Calculated properties

DFT-HSE06 predicts that AgSe2Y (space group P3m1, no. 156) has a volume of 26.5 Å³/atom.